{"formula": "ZnO", "sg": "P42/mnm", "xc": "HSE06@PBE", "computed band gap [eV]": 2.5, "measured": "ZnO (phase not stated): band gap 3.37 eV (intrinsic ZnO)"}
{"formula": "BaCuRuAs2", "sg": "I-4m2", "xc": "DFT (PBEsol)", "computed band gap [eV]": 0.0}
{"formula": "AlP", "sg": "F-43m", "case": "constrained to the AlAs lattice", "xc": "PBE0", "computed band gap [eV]": 3.3, "measured": "unstrained AlP (F-43m): band gap 2.43 eV"}
{"formula": "TiWO5", "sg": "Pm", "case": "under an applied pressure of 7.5 GPa", "xc": "r²SCAN0", "computed band gap [eV]": 3.4}
{"formula": "h-BN", "case": "biaxial ε_∥ = +3%, (0001) plane", "xc": "DFT-LDA", "computed band gap [eV]": 3.1, "measured": "unstrained BN (hexagonal, P63/mmc): band gap 6.4 eV (approximate)"}
{"formula": "SrSc2HfO6", "sg": "Imm2", "case": "biaxial ε_∥ = -0.75%, (001) plane", "xc": "DFT (PBEsol)", "computed band gap [eV]": 3.9}
{"formula": "GeSiN2O", "sg": "Cm", "xc": "HSE06@PBE", "computed band gap [eV]": 5.1}
{"formula": "K2RbBiCl6", "sg": "Fm-3m", "xc": "HSE06@PBE", "computed band gap [eV]": 4.7}
{"formula": "MgCdSe2", "sg": "P63mc", "case": "constrained to the MgZnSe2 lattice", "xc": "HSE06@PBE", "computed band gap [eV]": 2.4}
{"formula": "SnPtS4", "sg": "P2/m", "case": "+1% biaxial strain in the (100) plane", "xc": "PBE+D3(BJ)", "computed band gap [eV]": 0.6}
{"formula": "AlBP2", "case": "2D sheet", "xc": "HSE06@PBE", "computed band gap [eV]": 2.3}
{"formula": "MgZnSe2", "sg": "R-3m", "case": "under an applied pressure of 1 GPa", "xc": "HSE06@PBE", "computed band gap [eV]": 1.1}
{"formula": "galena (PbS)", "case": "(001)-plane biaxial strain: +1%, cell clamped out of plane", "xc": "DFT-LDA", "remark": "doubtful: the gap is so narrow that the bands may be crossed or inverted", "computed band gap [eV]": 0.1, "measured": "unstrained PbS (NaCl type, Fm-3m): band gap 0.42 eV (300 K, direct)"}
{"formula": "β-Si3N4", "case": "biaxial ε_∥ = +0.8%, (11-20) plane", "xc": "GFN1-xTB (tight binding)", "computed band gap [eV]": 4.9, "measured": "unstrained Si3N4 (amorphous): band gap 5.0 eV (stoichiometric)"}
{"formula": "Ti2N2O", "sg": "Cmc21", "xc": "r2SCAN meta-GGA", "computed band gap [eV]": 2.4}
{"formula": "PbAlS2F", "sg": "P4/mmm", "case": "+6.75% [001]/[100] shear strain", "xc": "HSE06@PBE", "computed band gap [eV]": 1.0}